First-principles data

Ti5Si3 (P63/mcm), Cu migration by the vacancy mechanism, on Ti's site, paired with a vacancy of Ti | r2SCAN meta-GGA | magnetic moment of Cu at the transition state 0.0 μ_B | relaxation volume ΔV_rel at the transition state -2.4 Å3 | shortest Cu-Si interatomic distance at the saddle point 2.47 Å | shortest Cu-Ti interatomic distance at the saddle point 2.56 Å
TiN (Fm-3m), free-standing 4.02 nm thick (100) film, 19 atomic layers, 300 K, current along [011], by projection on atomic spheres | r2SCAN meta-GGA | layer-resolved ballistic conductance fraction (layer 1 from the top, mixed Ti–N plane) 5.0 % | layer-resolved ballistic conductance fraction (layer 2 from the top, mixed Ti–N plane) 5.8 % | layer-resolved ballistic conductance fraction (layer 3 from the top, mixed Ti–N plane) 5.1 % | layer-resolved ballistic conductance fraction (layer 4 from the top, mixed Ti–N plane) 5.2 % | layer-resolved ballistic conductance fraction (layer 5 from the top, mixed Ti–N plane) 5.3 % | layer-resolved ballistic conductance fraction (layer 6 from the top, mixed Ti–N plane) 5.1 %